Calculated properties

Y2Zr3Zn2 [R3m]
functional: DFT-PBEsol
volume: 22.0 Å³ per atom

In2AlBSb4 [No. 38]
functional: DFT-PBEsol
computed band gap: 0.00 eV

cadmium mercury sulfide (CdHgS2) [No. 5]
functional: DFT (r2SCAN)
volume: 22.8 Å³ per atom

zirconium mercury nitride (Zr2HgN) [No. 63]
functional: hybrid DFT (HSE06)
lowest optical phonon at the zone centre (negative if imaginary): 50.71 cm⁻¹

Hg5S2Te3 [Imm2]
functional: DFT-PBEsol
remark: doubtful: two programs disagree under PBEsol
volume: 30.5 Å³ per atom

Na4Be4As3P [No. 107]
functional: DFT-PBEsol
remark: doubtful
mean electron effective mass: 0.48 electron masses

CdGeTeO6 [P312]
functional: r2SCAN+rVV10
computed band gap: 2.70 eV

NiAu4 intermetallic [No. 87]
functional: hybrid DFT (HSE06)
computed band gap: 0.00 eV

Ta2Pb intermetallic [No. 139], biaxial ε_∥ = -1.2%, (110) plane
functional: hybrid DFT (HSE06)
density of states within about 0.2 eV of the Fermi level: 0.284 states/eV per atom
mean Fermi velocity: 6.224 10⁵ m/s
energy relative to the unstrained cell: 6.050 meV/atom
mean in-plane stress, positive in tension: -4.272 GPa

calcium magnesium arsenide (CaMg5As4) [No. 164]
functional: MACE-MPA-0 (machine-learned potential)
lowest optical phonon at the zone centre (negative if imaginary): 54.54 cm⁻¹

silver bismuth sulfide (AgBi3S6) [No. 2], -0.8% uniaxial deformation along [010]
functional: DFT-PBEsol
energy relative to the unstrained cell: 0.285 meV/atom
uniaxial stress, positive in tension: -0.509 GPa

SiGe [No. 44], at p = 1.5 GPa
functional: GFN1-xTB (tight binding)
volume: 23.8 Å³ per atom

Au2Tl2I3Br5 [No. 1], biaxial ε_∥ = -1.5%, (001) plane
functional: hybrid DFT (HSE06)
computed band gap: 0.96 eV

Ba2MgSe2Cl2 [No. 139], in the Ba2MgS2Cl2 lattice
functional: hybrid DFT (HSE06)
computed smallest direct gap: 3.297 eV

strontium fluoride (SrF2) [No. 189]
functional: DFT (LDA)
computed smallest direct gap: 6.878 eV

AlGeO3 [No. 162]
functional: rev-vdW-DF2
computed smallest direct gap: 3.426 eV